ordered Ba0.5Ca0.5IrO4 (C2) by r2SCAN meta-GGA → energy of formation -1.55 eV per atom
thortveitite (Sc2Si2O7) (C2/m) by r2SCAN meta-GGA → computed band gap 4.94 eV
YHfP2 (R-3m) by r²SCAN+SOC → energy of formation -1.65 eV per atom
MoCu (P4/mmm), (110) surface, 7.2 Å film by r2SCAN meta-GGA → mean distance to the nearest neighbour 2.488 Å, distance between the film's outermost nuclei 5.349 Å, shortest distance between two atoms 2.454 Å
SrRh4P3 (P4/mmm), Se substituting for P (4-fold site), 1 in 12 by HSE06 hybrid DFT → density of states within about 0.4 eV of the Fermi level 0.249 states/eV per atom
(100)-oriented HfWSi surface (Pnma), 13.8 Å thick layer by mBEEF → work function 3.31 eV
(11-20)-oriented Ti4SiC2As surface (P-6m2), 7.7 Å thick layer by vdW-DF3-opt1 (remark: doubtful: it includes the strain energy of another functional's geometry) → surface energy 2.44 J/m²
Cu3Au-type TaIr3, tungsten substituting for tantalum, 1 in every 8 substituted by GGA-PBEsol → substitution energy 1.47 eV
Sc6As2S (C2/m) by r2SCAN meta-GGA → bulk modulus 83 GPa
PtCu2Al2 (P3m1), neutral aluminum vacancy defect (8-fold site), calculated in a cell of 30 atoms by r2SCAN meta-GGA → mean outward shift of the defect site's first shell of neighbours -0.283 Å, largest shift of a host atom 2.217 Å
Mo2As2P (Imm2) by PET-MAD-S 1.6 (machine-learned potential) → volume 16.9 Å³ per atom
ScInF4 (P-1), Ti substituting for Sc, 1 in 6 by HSE06 hybrid DFT → computed widest gap near the Fermi level 3.311 eV, computed gap between filled and empty levels 3.311 eV, net spin moment of the cell 1 μB, largest spin moment on one atom 0.768 μB
ZrNb2C3 (Immm) by GGA-PBEsol → density of states within about 0.2 eV of the Fermi level 0.318 states/eV per atom
Ta2MnRu (P4/mmm) by MACE-MPA-0 (machine-learned potential) → volume 15.0 Å³ per atom
WO3 (Pbcm), N substituting for O (site 1 of 3), 1 in 24 by r²SCAN+rVV10 → substitution energy 4.83 eV
(100)-oriented β-TaNO surface, 9.8 Å thick layer by r2SCAN meta-GGA → ionization potential 7.09 eV
Ge6SSe3Te2 (P3m1), neutral germanium vacancy defect (site 6 of 6), calculated in a cell of 36 atoms by r2SCAN meta-GGA → mean outward shift of the defect site's first shell of neighbours -0.001 Å, largest shift of a host atom 0.378 Å
Nb3Te (Pm-3n) by rev-vdW-DF2 → density of states within about 0.4 eV of the Fermi level 0.543 states/eV per atom
YAgSSe (R-3m), (10-11) surface, 11.2 Å film by r²SCAN+D3(BJ) → surface energy 0.99 J/m²
Zr3AlN (Cmcm), boron substituting for nitrogen, 1 in every 6 substituted by r2SCAN meta-GGA → density of states within about 0.4 eV of the Fermi level 0.579 states/eV per atom
TiS2I2 (C2/m), 2D slab, 1L by r²SCAN+SOC → ionization potential 5.97 eV
WCrCo2 (P4/mmm), hafnium substituting for tungsten, 1 in every 8 substituted by r²SCAN+SOC → substitution energy -0.11 eV
ScZrTe (P4/nmm), tungsten substituting for scandium, 1 in every 8 substituted by GGA-PBEsol → substitution energy 3.76 eV
Ba5Au2O8 (I4/mmm) by HSE06 hybrid DFT → energy of formation -1.95 eV per atom